First-principles data

| Compound | System | Functional | Remark | Result |
|---|---|---|---|---|
| otherwise H-covered diamond(110) | reaction PH2* → PH* + H* (decomposition of an adsorbed fragment; the group's H moves to a surface C atom that is bonded to its site) at two bonded surface atoms (C-PH2 and bare C), 1.07 nm² cell | RPBE//r²SCAN+rVV10 | not checked against measurements | reaction energy -0.61 eV |
| non-crystalline Si3N4 with surface concentrations [NH2] = 4.3 nm⁻² and [NH] = 4.3 nm⁻² | etch step (*N)2SiF2 + HF(g) + NH3(g) → (*N)SiF3 + *NH + NH3(g) (HF breaking the Si-N back bond, with NH3 as the proton's relay; once the site has reacted with 1 HF), at the Si that starts bonded to F at 1.59, F at 1.60, N at 1.71 and N at 1.73 Å, whose 1.71 Å bond breaks, 1.16 nm² cell | r²SCAN+rVV10 | not checked against measurements; its edge-sharing tetrahedra may be unusually reactive; one patch of a glass that a learned potential made; one site of one small amorphous model; the surface is metastable, as it has a lower form | reaction energy (from the separated reactants to the separated products) -0.97 eV; reaction energy (from the separated reactants to the adsorbed products, before desorption) -1.28 eV |
| surface reaction H2O* + Cl* → HCl* + OH* on the Al-terminated Ni2Al3(10-11) surface | - | RPBE//rev-vdW-DF2 | not checked against measurements | reaction energy (each species adsorbed separately) 0.67 eV |
| 4H-SiC(0001):H (1 H per top Si) | etch step (*C)2SiF2 + HF(g) + H2O(g) → (*C)SiF3 + *CH + H2O(g) (HF breaking the Si-C back bond, with H2O as the proton's relay; once the site has reacted with 1 HF), 0.98 nm² cell | RPBE//r²SCAN+rVV10 | not checked against measurements; on the hexagonally stacked one of this polytype's two terraces; other bonds change too | reaction energy (from the separated reactants to the separated products) -0.27 eV; reaction energy (from the separated reactants to the adsorbed products, before desorption) -0.23 eV |